First-principles data

C13H14O2S2 (P-1, #2) by r2SCAN + spin-orbit coupling → VB spin splitting 0.00 meV, VB spin-splitting coefficient α 0.00 eV Å, conduction-band spin splitting 0.00 meV, SOC-induced spin-splitting parameter α (conduction band) 0.00 eV Å
BaNi5Ge2 (Immm) by r²SCAN → interband imaginary permittivity ε″ at 0.5 eV 64, interband imaginary permittivity ε″ at 0.75 eV 41, interband imaginary permittivity ε″ at 1 eV 34, interband imaginary permittivity ε″ at 1.25 eV 35, interband imaginary permittivity ε″ at 1.5 eV 26, interband imaginary permittivity ε″ at 2 eV 16
C13H22SSi2 (P-1) by r2SCAN+rVV10 → B/G 1.75, speed of sound (longitudinal) 3.48 km/s, shear wave velocity 1.98 km/s, mean sound velocity v_m 2.21 km/s, Θ_D 303 K, lower limit of lattice thermal conductivity 0.88 W/m-K
Ga2NaTe4Tl (I422, #97) by r2SCAN shifted to the HSE06 gap + spin-orbit coupling → n_o(589 nm) 3.99, n (E ∥ c, λ = 589 nm) 4.34
BaP2 (Pc, #7) by r2SCAN+rVV10 → DOS effective mass m_d* of the conduction band 0.59 m₀, effective density of states in the conduction band at room temperature 1.1e+19 cm^-3, E_CB2 − E_CB1 0.33 eV, hole effective mass 0.96 m₀, DOS effective mass m*_DOS (holes) 1.1 m₀, N_v at room temperature 2.8e+19 cm^-3
AgAu6Cu5 (Immm, #71) by r²SCAN → interband imaginary permittivity ε″ at 3 eV 7.5, interband imaginary permittivity ε″ at 5 eV 4.7
Cr3O8P2 (P2_1/c, #14) by r2SCAN+U → mean atoms-in-molecules (AIM) basin volume for Cr 11.4 Å3, mean atoms-in-molecules (AIM) basin volume for P 2.8 Å3, mean atoms-in-molecules (AIM) basin volume for O 14.2 Å3
Mo4NbTa (Cmmm, #65) by r²SCAN → n(Ta 5d) per atom summed over filled states 3.8, occupied Ta 5d band center relative to the Fermi level -2.38 eV, n(Nb 4d) per atom summed over filled states 4.1, occupied Nb 4d band center relative to the Fermi level -2.40 eV, n(Mo 4d) per atom summed over filled states 5.2, occupied Mo 4d band center relative to the Fermi level -2.45 eV